| Compound | Space group | System | Functional | Remark | E_surf [J m⁻²] |
|---|---|---|---|---|---|
| RbSr2BiO5 | Immm | (011) surface | r²SCAN+rVV10 | may be polar | 1.1 |